Computed values

Task: estimate the LDA result for LiYAuAl in #216.
Answer: mean electron effective mass 0.59 electron masses

Q: What does r²SCAN give for Ba6ZrSe5S3 in #42?
A: The mean electron effective mass is 0.65 electron masses.

Q: What does optB88-vdW give for Rb2K2Sr3CaAs4 in #42?
A: The mean electron effective mass is 0.21 electron masses.

Task: estimate the r2SCAN+D3(BJ) result for SiSbSe3 in R-3.
Answer: mean electron effective mass 0.18 electron masses

Task: estimate the GGA-PBEsol result for potassium dichloroiodate in #166.
Answer: mean electron effective mass 0.94 electron masses

Task: estimate the TASK result for Na2PbBr4 in #65 (remark: doubtful).
Answer: mean electron effective mass 0.76 electron masses

Q: What does AM05 give for ordered BaS0.2Se0.8 in #71 (remark: doubtful)?
A: The mean electron effective mass is 0.43 electron masses.

Task: estimate the rVV10 result for Ir4SO3Cl4 in P3m1.
Answer: mean electron effective mass 0.73 electron masses

Q: What does GGA-PBEsol give for Be2Zn3S4Se in #119?
A: The mean electron effective mass is 0.48 electron masses.

Q: What does GGA-PBEsol give for ScInAl2N4 in C2/m?
A: The mean electron effective mass is 0.57 electron masses.

Q: What does r²SCAN give for Cs2Li2ZrSe4 in #21?
A: The mean electron effective mass is 1.08 electron masses.

Task: estimate the rVV10 result for BTeF in Amm2.
Answer: mean electron effective mass 0.50 electron masses

Task: estimate the r²SCAN result for TlNaS in #129.
Answer: mean electron effective mass 0.29 electron masses

Q: What does GGA-PBEsol give for RbZnI3 in #36?
A: The mean electron effective mass is 0.30 electron masses.

Q: What does GGA-PBEsol give for Ca2AgInSe4 in #121?
A: The mean electron effective mass is 0.19 electron masses.

Task: estimate the optB88-vdW result for MgZn2STeSe in #5.
Answer: mean electron effective mass 0.14 electron masses

Q: What does mBJ give for MgCd4SeTe4 in #44?
A: The mean electron effective mass is 0.17 electron masses.

Q: What does r2SCAN+D3(BJ) give for Cu2ScInW4O16 in #5?
A: The mean electron effective mass is 2.42 electron masses.

Q: What does mBJ give for MgCd2Zn3S6 in #156?
A: The mean electron effective mass is 0.29 electron masses.

Q: What does AK13 give for Sn3SSe5 in #146?
A: The mean electron effective mass is 0.51 electron masses.

Task: estimate the LDA result for ordered HfSe1.75S0.25 in #8 (remark: doubtful: the gap is so narrow that the bands may be inverted).
Answer: mean electron effective mass 0.44 electron masses

Task: estimate the r²SCAN result for Be2ZnCdS4 in Pc.
Answer: mean electron effective mass 0.31 electron masses

Task: estimate the GGA-PBEsol result for RbCsCaH4 in #107.
Answer: mean electron effective mass 0.73 electron masses

Task: estimate the BLYP result for Sn6S3TeSe2 in #8 (remark: doubtful: it relaxed to a cell whose proportions differ from the given one's by over 8%).
Answer: mean electron effective mass 0.25 electron masses